Simulation summary

LaMn2Al2C (space group P4/mmm), neutral Al vacancy, 24-atom cell / HSE (remark: doubtful: the result may owe much to the strain of another method's geometry) / density of states N(E) averaged over approximately E_F ± 0.4 eV 0.339 states/eV per atom / spin polarization near E_F 6.17 % / cell spin magnetic moment 22.82 Bohr magnetons / largest on-site spin moment 3.208 Bohr magnetons
D019 WCo3 (space group No. 194), W-site Ir, 1 of 6 replaced / TM / density of states N(E) averaged over approximately E_F ± 0.4 eV 0.835 states/eV per atom / spin polarization near E_F 4.15 % / cell spin magnetic moment 10.16 Bohr magnetons / largest on-site spin moment 0.655 Bohr magnetons